Simulation summary

formula & symmetry & system & functional & result \\
\hline
HgMgF$_{4}$ & Cmmm & +0.8% biaxial strain in the (100) plane & PBE & unit-cell parameter a 7.160 Å; b-axis lattice constant 7.329 Å; lattice parameter c 3.326 Å; theoretical density 5.724 g/cc; avg. NN distance r$_{NN}$ 2.083 Å; shortest Mg nearest-neighbour distance 2.001 Å \\
MgLi$_{7}$ & P-6m2 & +0.8% biaxial strain in the (0001) plane & MEAM (force field) & elastic strain energy 0.259 meV atom⁻¹; mean biaxial stress (tension positive) 0.246 GPa \\
Au$_{8}$HfSrSb$_{4}$ & C2/m & - & PET-OMAD-S (machine-learned potential) & volume per atom 21.0 Å³ per atom \\
Nb$_{2}$Hf$_{3}$CN$_{4}$ & R-3m & - & PET-OMAD-S (machine-learned potential) & B$_{0}$ 259 GPa \\